crystal	symmetry	method	lowest optical phonon at the zone centre (negative if imaginary) [cm⁻¹]
SnInAs	F-43m	hybrid DFT (HSE06)	31.84